Simulation summary

crystal & symmetry & system & theory & result \\
\hline
Cu6InSn & P-6m2 & on the lattice of Ni6InSn & r²SCAN & average nearest-neighbor distance 2.533 Å; average Cu-site bond length (12 nearest neighbors) 2.603 Å \\
trigonal WTi$_2$SiC$_4$ & P3m1 & - & r²SCAN & a 3.241 Å; unit cell dimension c 10.84 Å; calculated density 5.987 g/cm^3; average nearest-neighbor distance 1.961 Å \\